Simulation summary

Crystal	System	Theory	Remark	IR intensity per cell summed over both in-plane directions [km/mol]
hydroxylated α-cristobalite SiO$_{2}$(101) (single silanols, 4.9 OH/nm²)	band of the Hf-Cl stretch of Cl bonded to Hf (the higher in wavenumber of 2 such; one mode per cell) at the reacting site after the step Ge-O-H* + HfCl4 → Ge-O-HfCl3* + HCl (earlier: GeCl4 binds at O-H and loses Cl as HCl, then H2O replaces the grafted group's Cl with OH, releasing HCl (three times)), lateral cell size 1.6 nm²	DFT (PBEsol)	not checked against measurements; the product may have lower forms; less sure, as it couples to atoms that were held; rough, from few k-points	13